SiO₂(101) (α-cristobalite, 4.9 single silanols/nm²), band of the rock of CH3 bonded to N (the highest in wavenumber of 3 such; 3 modes per cell) at the reacting site before the step O-Mo(NMe2)3* → O-MoH(NMe2)2* + MeN=CH2 (earlier: Mo(NMe2)4 binds at O-H and loses NMe2 as HNMe2), supercell cross-section 1.6 nm² / DFT-PBEsol (remark: such values missed their lab check in r2SCAN+rVV10) / intensity-weighted mean harmonic frequency: 1206 1/cm
bare Ir(111), band of the O-H stretch of OH bonded to two Ir (one mode per cell) at the reacting site before the step OH* → O* + H* (earlier: OH is adsorbed alone), 1.0 nm² cell / DFT-PBEsol (remark: such values missed their lab check in r2SCAN+rVV10) / vibrational frequency in the harmonic approximation: 3488 1/cm
(0001) face of beta-Si₃N₄ carrying 6.0 NH₂ sites and 6.0 NH sites per nm², band of the twist of NH2 bonded to Hf and Si (mixed with the rock of NH2 bonded to Hf and Si; the lower in wavenumber of 2 such; one mode per cell) at the reacting site before the step N-H* + N-Hf(NH2)3* → (N)2Hf(NH2)2* + NH3 (earlier: HfCl4 binds at N-H and loses Cl as HCl, then NH3 replaces the grafted group's Cl with NH2, releasing HCl (three times)), supercell cross-section 1.5 nm² / rev-vdW-DF2 (remark: such values missed their lab check in r2SCAN+rVV10) / vibrational frequency in the harmonic approximation: 887 1/cm
molybdenite (MoS₂) (space group P6₃/mmc, no. 194), W–N complex (W_Mo–N_S), 2H polytype, at the measured lattice, charge 0, Cs symmetry, local vibrational mode: the 3rd highest of 3 / hybrid DFT (HSE06) / vibrational frequency in the harmonic approximation: 554 1/cm